Calculations on an O atom (bonded to 2 In and 1 Ga; 2.94 Å from the defect) at an O vacancy (charge 0; the missing O was bonded to 2 Ga and 1 Zn; nearest metals Zn at 1.3 Å, Ga at 1.6 Å, Ga at 1.7 Å, Ga at 3.5 Å and In at 3.8 Å) in reduced-density amorphous InGaZnO4 (ρ = 4.75 g cm⁻³) with r²SCAN (remark: such values missed their lab check; a learned potential made the glass) yield a quadrupole coupling C_Q of ¹⁷O of 4.79 MHz and a field-gradient asymmetry η of 0.77.